DFT results

With DFT (r2SCAN), we obtain for tetragonal CaCo₂Zn₂(102) surface (I4/mmm, no. 139) an E_vac − E_F of 3.17 eV. With DFT (r2SCAN), we obtain for δ-NiIn(211) surface (Pm-3m, no. 221) (non-spin-polarized) an E_vac − E_F of 4.48 eV. With DFT (r2SCAN), we obtain for orthorhombic TaNiIr(012) surface (Pnma, no. 62) (non-spin-polarized) an E_vac − E_F of 4.83 eV. With DFT (r2SCAN), we obtain for the (100) surface of LaAlO (P4/nmm) an E_vac − E_F of 2.00 eV.